## amorphous InGaZnO4 (cooled at 3 K/ps), In atom (bonded to 6 O at 2.05 to 2.56 Å), defect-free, quenched sample 2
LAK on r2SCAN geometries results
remark: such values missed their lab check, which had only other elements; a learned potential made the glass
¹¹⁵In nuclear quadrupole coupling constant (C_Q): 313 MHz

## amorphous mixed oxide of indium, gallium and zinc in the atomic proportions 1:1:4, In atom (bonded to 5 O; 2.92 Å from the defect) at interstitial H (charge +1; as a hydroxyl; nearest metals Zn at 2.5 Å, In at 2.6 Å, Ga at 2.7 Å, In at 2.8 Å and Zn at 2.9 Å)
LAK on r2SCAN geometries results
remark: such values missed their lab check, which had only other elements; a learned potential made the glass
¹¹⁵In nuclear quadrupole coupling constant (C_Q): -200 MHz

## amorphous In-Ga-Zn oxide (In:Ga:Zn = 1:1:2), In atom (bonded to 5 O; 1.83 Å from the defect) at an O vacancy (charge 0; the missing O was bonded to 1 In, 1 Ga and 2 Zn; nearest metals Ga at 1.7 Å, Zn at 1.7 Å, In at 1.8 Å, Zn at 2.3 Å and In at 3.4 Å)
DFT-r2SCAN results
remark: such values missed their lab check, which had only other elements; a learned potential made the glass; the sign means little, as η is near 1
¹¹⁵In nuclear quadrupole coupling constant (C_Q): 194 MHz
electric-field-gradient (EFG) asymmetry η: 0.93

## amorphous In-Ga mixed oxide with a molar In-to-Ga ratio of 3:1, In atom (bonded to 5 O at 2.05 to 2.30 Å), defect-free, quenched sample 4
r2SCAN with semicore states results
remark: such values missed their lab check, which had only other elements; a learned potential made the glass
¹¹⁵In nuclear quadrupole coupling constant (C_Q): -161 MHz

## amorphous mixed oxide of indium, gallium and zinc in the atomic proportions 2:1:1, In atom (bonded to 6 O; 3.68 Å from the defect) at interstitial H (charge +1; as a hydroxyl; nearest metals Zn at 2.5 Å, In at 2.5 Å, In at 2.6 Å, Ga at 2.7 Å and In at 3.1 Å)
DFT-r2SCAN results
remark: such values missed their lab check, which had only other elements; a learned potential made the glass
¹¹⁵In nuclear quadrupole coupling constant (C_Q): 296 MHz
electric-field-gradient (EFG) asymmetry η: 0.76

## amorphous-phase In2O3, In atom (bonded to 6 O; 3.51 Å from the defect) at interstitial H (charge -1; as a hydroxyl; nearest metals In at 2.6 Å, In at 2.7 Å, In at 2.8 Å, In at 2.8 Å and In at 3.1 Å)
LAK on r2SCAN geometries results
remark: such values missed their lab check, which had only other elements; a learned potential made the glass; it may ionize in a larger cell; metals trap two of the electrons, and in HSE06 such forms are almost never as stable as charge +1; includes a lasting rearrangement of the glass
¹¹⁵In nuclear quadrupole coupling constant (C_Q): 201 MHz

## amorphous mixed oxide of indium, gallium and zinc in the atomic proportions 4:2:3, In atom (bonded to 5 O at 2.08 to 2.20 Å), defect-free, quenched sample 1
DFT-r2SCAN results
remark: such values missed their lab check, which had only other elements; a learned potential made the glass
¹¹⁵In nuclear quadrupole coupling constant (C_Q): 115 MHz
electric-field-gradient (EFG) asymmetry η: 0.61

## amorphous mixed oxide of indium, gallium and zinc in the atomic proportions 2:1:2, In atom (bonded to 5 O; 3.92 Å from the defect) at an O vacancy holding one H (charge +1; as H on metal; the missing O was bonded to 3 In; nearest metals In at 2.1 Å, In at 2.1 Å, In at 2.6 Å, In at 3.3 Å and Zn at 3.5 Å)
HSE06 on r2SCAN geometries results
remark: such values missed their lab check, which had only other elements; a learned potential made the glass
¹¹⁵In nuclear quadrupole coupling constant (C_Q): -281 MHz